{"formula": "one added water molecule (whole or as two hydroxyls) in amorphous In-Ga-Zn oxide (In:Ga:Zn = 2:1:2)", "case": "at a site beside a void where it rests at charge 0 as two hydroxyls, with O bonded to Ga at 2.10 Å, Zn at 2.19 Å, In at 2.28 Å, and O bonded to Ga at 1.92 Å, Zn at 2.20 Å, In at 2.22 Å, Fermi level at the conduction band minimum, against water vapour", "xc": "r2SCAN", "remark": "a learned potential made the glass; not checked against measurements, and a related check on crystals missed; without dispersion; one site in one model", "energy of formation for charge state 0 [eV]": -0.75}
{"formula": "N at the coincidence interface of Rh(111) with N-terminated wurtzite AlN(000-1)", "case": "interfacial solute density of one atom per 0.75 nm², 4:3 surface cells in coincidence at 30°, AlN side strained by -0.1% and -0.1%", "xc": "RPBE", "remark": "the same calculation in r2SCAN missed its lab check; an idealized interface, with no sites tried inside the AlN", "free-surface minus interface segregation energy per solute atom (Rice-Wang, negative = embrittling), with the solute on the Rh fracture surface [eV]": -1.56}
{"formula": "monoclinic HfO₂(001) ALD starting surface with 7.6 bridging hydroxyls (OH) per nm²", "case": "reaction O-H* + Si2Cl6 → O-Si(SiCl3)Cl2* + HCl (first ligand exchange; SiCl3 = trichlorosilyl), 1.06 nm² supercell", "xc": "r2SCAN+rVV10", "remark": "this method missed its lab check on barriers; a higher saddle may lie on the way; a lower path may exist", "Ea (relative to the adsorbed state) [eV]": 1.89, "TS energy vs. separated reactants [eV]": -0.30, "reverse activation energy from an intermediate [eV]": 1.75, "overall energy barrier including desorption (largest rise from any state to a later one) [eV]": 1.89}
{"formula": "TiCpCl3 adsorbed on Si-terminated C49-TiSi2(021) (axes a < c < b)", "xc": "rev-vdW-DF2", "remark": "this method missed its lab check", "adsorption energy E_ads (negative = bound) [eV]": -0.49, "E_f (vs. Ti(s), CH₄(g), HCl(g), H₂(g)) [eV]": 0.65}
{"formula": "Ti₅Si₃", "sg": "P6₃/mcm", "case": "Au diffusion by exchange with a vacancy, substituting for Ti, as a complex with a vacant Ti site", "xc": "PBEsol on r2SCAN geometries", "remark": "the same calculation in r2SCAN missed its lab check", "activation energy for diffusion with a frozen-in vacancy concentration [eV]": 2.47}
{"formula": "Al₇BN₈", "sg": "Cm", "case": "point defect Zr_Al, ordered compound, not a random alloy, Wyckoff site 4b, 4 × N at d_avg = 1.90 Å", "xc": "r2SCAN with HSE06 band edges", "remark": "such peaks were too low in GaN; this method missed its lab check on levels", "peak emission energy Eem for hole capture at charge 0 (if radiative) [eV]": 2.83}
{"formula": "bare (0001) face of ruthenium", "case": "reaction C6H13S* + H2O → HexSH + OH* at a full inhibitor layer of hexanethiol (bound by HexSH → C6H13S* + ½ H2; 5.7 per nm²), 1.57 nm² supercell, gas pressure 10 Pa", "xc": "transition-state theory on r2SCAN+rVV10", "remark": "this method missed its lab check on layers' densities and losses", "Arrhenius activation energy for desorption of the gaseous product at 250 °C [eV]": 1.69, "lg(A/s⁻¹), desorption of the gaseous product, T = 250 °C": 19.3, "log10 of the rate coefficient for desorption of the gaseous product in s⁻¹ at 250 °C": 3.0}
{"formula": "layered hexagonal Al₀.₇₅Sc₀.₂₅N, held flat, with Si substituted on 12.5% of cation sites and 4.17% of cation sites left vacant for charge compensation", "case": "cell and ions relaxed to zero stress, single Al₂₈Sc₁₂Si₆N₄₈ SQS cell", "xc": "r2SCAN+rVV10", "cell volume per cation [Å³]": 21.02, "c/a axial ratio": 1.260}
{"formula": "GaN", "case": "point defect Feᵢ, charge +3, spin 5/2, about C3v symmetry, nucleus: N with 4 Ga at 1.96 to 2.02 Å, 2.53 Å from the atom with the most spin, mean of 3 alike", "xc": "PBEsol on HSE06 geometries", "¹⁴N isotropic hyperfine coupling constant [MHz]": 3.09, "b(¹⁴N) in A∥ = a + 2b [MHz]": 1.06, "¹⁴N nuclear quadrupole coupling constant [MHz]": -0.75, "integrated spin magnetization in the atom's Voronoi volume [electrons]": 0.088}
{"formula": "3C-SiC", "sg": "F-43m", "case": "Y on C's site, charge +3, Y relaxed off the site, no free-carrier scattering", "xc": "r2SCAN + T-matrix and Boltzmann transport", "remark": "this method missed its lab check on dopants that give free carriers; the defect's scattering is probably a little low; may not be converged in the phonon mesh", "lattice thermal conductivity at room temperature for a defect concentration of 1 × 10¹⁷ cm⁻³ [W/m·K]": 502, "lattice thermal conductivity at room temperature for a defect concentration of 1 × 10¹⁸ cm⁻³ [W/m·K]": 475, "κL at room temperature with 1 × 10¹⁹ defects/cm³ [W/m·K]": 348, "300 K lattice thermal conductivity at a defect density of 1E20 cm-3 [W/m·K]": 150}
{"formula": "α-quartz SiO₂", "sg": "P3₂21", "case": "C_Si–Naᵢ pair, charge +1, C1 symmetry, local vibrational mode: the 2nd highest of 5, in a phonon gap", "xc": "r2SCAN", "KE(defect C)/KE(mode)": 0.41, "squared amplitude of the normalized mass-weighted eigenvector on an O atom close to the defect": 0.14, "fraction of the mode's kinetic energy on one O atom 1.41 Å from the defect C atom": 0.13, "fraction of the mode's kinetic energy on one O atom 1.37 Å from the defect C atom": 0.03, "fraction of the mode's kinetic energy on one O atom 1.42 Å from the defect C atom": 0.03, "inclination to the c axis of the motion of the carbon atom in the defect [deg]": 68}
{"formula": "amorphous Ga-Zn oxide (Ga:Zn = 2:1)", "case": "Ga atom (neighbours O at 1.83, 1.86 and 1.87 Å; nearest metal Zn at 2.64 Å; 4.53 Å from the defect) with the most spin in its sphere at an O vacancy holding one H (charge 0; as H on metal; the missing O was bonded to 2 Ga and 1 Zn; nearest metals Ga at 1.9 Å, Ga at 2.0 Å, Zn at 2.1 Å, Ga at 2.6 Å and Zn at 3.1 Å)", "xc": "r2SCAN", "remark": "not checked against measurements; a learned potential made the glass; this method's Ga and In couplings were 30 to 70% too small in two measured radicals; the isotropic part lacks core polarization; this form is never the stable one in HSE06", "a_iso for ⁶⁹Ga [MHz]": 2154, "⁶⁹Ga principal hyperfine coupling (smallest in magnitude) [MHz]": 2083, "⁶⁹Ga hyperfine principal value (intermediate in magnitude) [MHz]": 2085, "principal ⁶⁹Ga hyperfine coupling constant of largest magnitude [MHz]": 2295}